AuAsO3 [C2/m], fluorine dopant on an oxygen site (2-fold site), 1 in 24; r2SCAN; unit cell dimension a 4.999 Å; unit cell dimension b 8.451 Å; c-axis length 6.397 Å; mean dopant-site bond length (CN = 2) 2.014 Å; per-atom volume change ΔV/V0 2.103 %
(11-20)-oriented SrMgPt2Si2 surface [P-3m1], 8.5 Å film; r2SCAN; WF 3.7 eV